DFT results

PBEsol ΔSCF on r2SCAN+rVV10 geometries gives a surface Si atom (bonded to O and 2 Si, and to F of the adsorbate; 0.7 Å below the adsorbate-free surface's top heavy atom) beside reacted SF4 (split into F2S (with no bond to the surface) and 2 × F (on Si)) on Si(100)-(2×1), with one OH and one H on each dimer, and every OH on the same side of the row (coverage 0.85 per nm²) (remark: its lab check passed, but had no case like this; the surface is metastable, as it has a lower form; other products may be lower) a BE(Si 2p3/2) relative to E$_{vac}$ of the surface prior to adsorption (single-line experimental calibration) of 105.55 eV and a Si 2p3/2 BE shift from the substrate signal of 1.84 eV.
RPBE-D3//r2SCAN+rVV10 predicts that AlMe2(OiPr) adsorbed on chlorinated monoclinic HfO2(-111), with 2.3 terminal Cl and 6.9 bridging Cl per nm² (coverage 0.76 per nm², intact) (remark: not checked against measurements; counts from the monomer, though the vapour can be largely dimers) has an E$_{ad}$ (negative values indicate attraction to the surface) of -0.69 eV.
HSE06-D3(BJ)//r2SCAN+rVV10 gives the reaction O-SiMe(NMe2)2* + NH3 → O-SiMe(NH2)(NMe2)* + HNMe2 (co-reactant's ligand exchange; following O-H* + SiMe(NMe2)3 → O-SiMe(NMe2)2* + HNMe2; the grafted Si is bonded to one O of the surface) on hydroxylated α-cristobalite SiO$_{2}$(101) (single silanols, 4.9 OH/nm²) (1.63 nm² cell) (remark: r2SCAN+rVV10 missed its lab check on barriers; a higher saddle may lie on the way; a lower path may exist) an activation energy from the adsorbed state of 1.78 eV, a barrier height measured from the separated reactants of 1.11 eV and an E$_{a}$,rev (from adsorbed products) of 1.50 eV.
HISS gives $\mathrm{Pt_{Zr}}$ in monoclinic ZrO$_{2}$ (net spin 1 μB at charge -1 and 0 μB at charge -2, in a metastable form at charge -2) (remark: one charge is never the lowest (negative U); such values missed their lab check) an E$_{em}$ for electron capture at q = -1 (vertical, if radiative) of 0.43 eV and a vertical excitation energy from the defect level to the CBM, initial charge state -2 of 3.03 eV.
HSE06 predicts that $\mathrm{Al_{N}}$ in AlN (net spin 1 μB at charge +3 and 0 μB at charge +2, in a metastable form at charge +2) (remark: one charge is never the lowest (negative U); such energies were too low in their lab check) has an E$_{em}$ for electron capture at q = +3 (vertical, if radiative) of 2.26 eV, a vertical excitation energy from the defect level to the CBM, initial charge state +2 of 3.93 eV, an E$_{em}$ for hole capture at q = +2 (vertical, if radiative) of 1.66 eV and a vertical optical ionization energy, hole to the valence band, initial charge state +3 of 3.34 eV.
r2SCAN+rVV10 gives the H-decorated V_S near the interface between amorphous HfO$_{2}$ and monolayer WS$_{2}$ (1.5 Å into the monolayer WS2 from interface 1) (remark: one site in one model; one charge is only metastable; the passivant doesn't stay bonded at the defect; its depth differs with its charge; the same calculation in HSE06 missed its lab check) a -1/-2 transition energy above the valence-band top of single-layer WS$_{2}$ of 1.96 eV.
r2SCAN on HSE06 geometries gives $\mathrm{N_{Ge}}$-$\mathrm{O_{i}}$ in Ge (at the measured lattice, charge 0, spin 1/2, about C1 symmetry, nucleus: O with 2 Ge at 1.77 to 1.80 Å, part of the defect, 3.48 Å from the atom with the most spin) (remark: rough, as it's sensitive to the k-mesh; in a test radical the isotropic part was over 25% off the all-electron value) an a$_{iso}$(¹⁷O) of -3.15 MHz and an axial component of the ¹⁷O hyperfine tensor, (A∥ − A$_{iso}$)/2 of -0.81 MHz.
LC-ωPBE-D3(BJ)/SMD//B3LYP-D4 with no outer waters predicts that the aqueous conversion of [Fe(CH2N5)2(H2O)4] (octahedral, quintet, ligand bound by 2 ring N) to [Fe(CH2N5)(CH3N5)(OH)(H2O)2] (trigonal bipyramidal, quintet, ligand bound by 2 ring N, protonated at ring N) (balanced by liquid water; ligand, in any protonation state: 5-aminotetrazolate) (remark: not checked against measurements) has a standard-state Gibbs free energy change (25 °C) of 6.0 kJ mol⁻¹.
PBEsol on HSE06 geometries gives a substitutional zinc impurity at the boron site in c-BN (charge 0, spin 1/2, about C3v symmetry, nucleus: Zn with 4 N at 1.80 to 1.86 Å, part of the defect, 1.86 Å from the atom with the most spin) a ⁶⁷Zn quadrupolar coupling constant C$_{Q}$ of 44.5 MHz and a net unpaired spin inside the atomic Voronoi polyhedron of 0.083 electrons.
rev-vdW-DF2 gives Ta(CH$_{3}$)(NH$_{3}$)Cl$_{2}$* on the N-terminated ε-TaN(10-11) surface (remark: some starts fell apart, so it may be short-lived) a q$_{ads}$ (Bader) of 0.04 e and an adsorption-induced work function change at a coverage of one adsorbate per 1.12 nm² of -0.12 eV.
r2SCAN+rVV10//rev-vdW-DF2 predicts that the reaction CHCCHCHC* → CCHCHCC* + H* on Al/Cu-terminated η2-CuAl(001) (axes b < c < a) (remark: not checked against measurements) has a reaction energy with each species adsorbed separately of 0.33 eV.
HISS predicts that vanadium on the Ti site in anatase TiO$_{2}$ (I4$_{1}$/amd) (net spin 0 μB at charge +1 and 1 μB at charge 0) (remark: the carrier changes its orbital on the way; the host also self-traps holes; such barriers missed their lab check, and real ones can be far lower) has a classical barrier for hole capture at charge state 0 (configuration-coordinate diagram) of 0.47 eV and a Marcus barrier for valence-band hole capture by the 0 charge state of 0.19 eV.